DFT results

Within WC, Mg3Y3AgZn2 in P31m, trigonal is found to have a DOS within ~0.4 eV of EF of 0.866 states/eV per atom.
A neutral vacant C site (site 6 of 6) in W3MoSi2C6 in P3m1, trigonal (calculated in a cell of 48 atoms) was studied in PBEsol, where its DOS within ~0.4 eV of EF equals 0.450 states/eV per atom.
Within SCAN+rVV10, Pt9ZnSn2 in P4/mmm, tetragonal is found to have a DOS within ~0.4 eV of EF of 0.463 states/eV per atom.
Within HSE06, TiNi2 in P63/mmc, hexagonal is found to have a DOS within ~0.4 eV of EF of 0.793 states/eV per atom.